First-principles data

- amorphous W₆₄B₂₀N₁₆ with one W atom replaced by Al, site-averaged: RPBE on r²SCAN geometries (remark: not checked against measurements; a learned potential made the glass; other atoms move most in some hops; only 2 sites gave a value; sites were chosen for an easy hop of the host's atom) ΔQ relative to W self-diffusion (ΔE_m − E_b, vacancy mechanism, E_b > 0 for attraction) -0.79 eV
- In on W's site in amorphous WSi2, mean over sites: r²SCAN (remark: not checked against measurements; a learned potential made the glass; some hops differ from the host atom's; only 1 site gave a value; sites were chosen for an easy hop of the host's atom) ΔQ relative to W self-diffusion (ΔE_m − E_b, vacancy mechanism, E_b > 0 for attraction) -2.42 eV